DFT results

| compound | space group | case | functional | calculated Eg (direct) [eV] | lab value |
|---|---|---|---|---|---|
| A-type lutetia | P-3m1, no. 164 | (0001)-oriented surface, 17.2-Å-thick slab | HSE06@PBE | 5.652 | bulk Lu2O3 (Ia-3): band gap 5.5 eV |